Calculated properties

Calculations on FeNi3Al4 (P4/mmm) ((100) biaxial strain, ε = -1.2%) with SCAN+rVV10 yield a volume of 11.4 Å³/atom.

With PBEsol, we obtain for CoAuSn2 (P-3m1) an elastic constant C13 of 81.42 GPa, an elastic constant C33 of 228.8 GPa, an elastic constant C44 of 60.97 GPa, a Drude plasma energy (mean over directions) of 5.785 eV, a Drude plasma energy (in the basal plane) of 6.583 eV and a Drude plasma energy (along c) of 3.704 eV.

Calculations on Ga2BiSbS8 (Cmmm) with HSE06 yield a calculated band gap of 0.00 eV.

With PBEsol, we obtain for BaTaN2 (R-3m) an elastic Debye temperature of 475.0 K.